Relaxed structures from a DFT study of the reaction SiHCl3* → SiHCl2* + Cl* on Si-terminated C54-TiSi2(111) precovered with 13.2 F per nm²

They can include metastable forms and reference structures, such as a clean host or a free molecule. Learned potentials proposed many of the starting structures, and made any amorphous part.

A slab (F18Si48Ti24), relaxed in rev-vdW-DF2 with the first 30 atoms held:
90
Lattice="11.8869 0 0 -3.2621 11.4608 0 0 0 25" pbc="T T F"
Si 0.07 2.651 6
Si 6.014 2.651 6
Si 2.945 6.471 6
Si 8.889 6.471 6
Si -0.123 10.292 6
Si 5.82 10.292 6
Si 3.042 1.896 6.934
Si 8.986 1.896 6.934
Si -0.026 5.716 6.934
Si 5.917 5.716 6.934
Si 2.849 9.536 6.934
Si 8.792 9.536 6.934
Ti 5.072 0.384 7.256
Ti 11.016 0.384 7.256
Ti 2.004 4.204 7.256
Ti 7.947 4.204 7.256
Ti -1.065 8.024 7.256
Ti 4.879 8.024 7.256
Ti -0.968 3.448 8.19
Ti 4.975 3.448 8.19
Ti 1.907 7.269 8.19
Ti 7.85 7.269 8.19
Ti -1.162 11.089 8.19
Ti 4.782 11.089 8.19
Si 1.062 1.936 8.512
Si 7.005 1.936 8.512
Si 3.937 5.757 8.512
Si 9.88 5.757 8.512
Si 0.868 9.577 8.512
Si 6.812 9.577 8.512
Si 4.018 1.197 9.421
Si 9.949 1.202 9.414
Si 0.947 5.026 9.412
Si 6.875 5.012 9.43
Si -2.109 8.831 9.436
Si 3.813 8.836 9.415
Si 2.911 3.441 9.677
Si 8.834 3.461 9.687
Si -0.152 7.263 9.713
Si 5.783 7.287 9.685
Si 2.682 11.09 9.652
Si 8.654 11.109 9.716
Si 2.88 6.529 10.595
Si 0.026 2.684 10.733
Si 8.844 6.479 10.734
Si 5.824 10.322 10.716
Si 5.919 2.658 10.75
Si -0.208 10.301 10.767
Ti 7.957 1.152 10.942
Ti 2.025 1.173 11.018
Ti -1.046 4.992 11.007
Ti 4.846 4.989 10.979
Ti 1.794 8.788 10.981
Ti 7.787 8.795 11.032
Si 3.715 10.355 11.83
Ti 4.943 0.32 11.927
Si 9.822 2.74 11.922
Ti 1.897 4.213 11.871
Si 6.754 6.537 11.919
Ti 4.713 7.987 11.941
Ti 10.844 0.398 11.968
Ti 7.747 4.172 11.956
Ti -1.186 7.926 11.984
Si 0.997 6.511 12.081
Si 3.95 2.685 12.168
Si -2.195 10.366 12.155
Si 3.512 5.645 13.193
Si 1.411 1.72 13.418
Si 10.166 5.371 13.403
Si 7.083 9.238 13.415
Si 1.244 9.265 13.406
F 3.647 7.271 13.632
F 1.256 3.394 13.728
F 9.877 7.005 13.747
F 0.874 10.909 13.688
F -0.176 1.382 13.835
F 6.579 3.529 13.841
F 8.599 4.918 13.837
F 5.476 8.891 13.789
F -2.075 10.425 13.807
F 6.886 10.893 13.759
F -0.244 8.686 13.882
F 6.067 1.087 13.986
Si 5.294 2.526 14.088
F 4.098 5.085 14.6
F -0.931 4.936 14.725
F 2.09 9.012 14.74
F 2.217 1.348 14.753
F 7.762 8.71 14.76
F 4.924 2.662 15.616
